MgHf$_{2}$C (space group R3m), at the lattice parameters of MgTi$_{2}$C
functional: GGA-PBEsol
elastic modulus C$_{44}$: -5.53 GPa